First-principles data

PET-OMat-S (machine-learned potential) run on NaLi2LaBi2 [#164] (remark: without LO-TO splitting) finished: highest zone-center phonon = 318 cm-1
optPBE-vdW run on C15 LaCo2 [#227] (remark: doubtful; without LO-TO splitting) finished: highest zone-center phonon = 199 cm-1
SevenNet-l3i5 (machine-learned potential) run on K2SrO2 [#164] (remark: doubtful: it relaxed to a cell whose proportions differ from the given one's by over 8%; without LO-TO splitting) finished: highest zone-center phonon = 372 cm-1
r2SCAN+D3(BJ) run on NbW2S4Te2 [#8], under 1.5 GPa (remark: without LO-TO splitting) finished: highest zone-center phonon = 400 cm-1